DFT results

monoclinic SnSeS₄ in P2/m, under 4 GPa
functional: rVV10
remark: without LO-TO splitting
ω_max(Γ): 329 cm^-1

trigonal YTlGeI₆ in P312
functional: BLYP
V/N: 49.3 Å3/atom

hexagonal TaRu₂ in P6̄m2
functional: HSE06
calculated energy band gap: 0.00 eV

orthorhombic CuPd₂Al₄ in Cmmm
functional: r²SCAN
V/N: 15.0 Å3/atom